We ran r²SCAN on Zn4CdS4Te (I4/m) and found that its density is 5.595 g/cm³, its mean distance to the nearest neighbour is 2.482 Å, its lattice constant a is 8.267 Å, its lattice constant c is 5.469 Å and its mean distance from the Zn site to its 6 nearest neighbours is 2.637 Å.

We ran r²SCAN on Au2CuP (P4/mmm) and found that its density is 12.98 g/cm³, its mean distance to the nearest neighbour is 2.740 Å, its lattice constant a is 3.352 Å, its lattice constant c is 5.558 Å and its mean distance from the P site to its 14 nearest neighbours is 2.932 Å.

We ran r²SCAN on tetragonal Sn2Pt (I4/mcm) and found that its density is 11.30 g/cm³, its mean distance to the nearest neighbour is 2.883 Å, its lattice constant a is 6.629 Å, its lattice constant c is 5.787 Å and its mean distance from the Pt site to its 10 nearest neighbours is 2.885 Å.

When triclinic C2H6P10S2 (P-1) is calculated with rVV10, the density is 2.151 g/cm³, the mean distance to the nearest neighbour is 1.716 Å, the lattice constant a is 5.972 Å, the lattice constant b is 6.182 Å, the lattice constant c is 9.493 Å and the mean distance from the P site to its first shell of neighbours is 1.934 Å.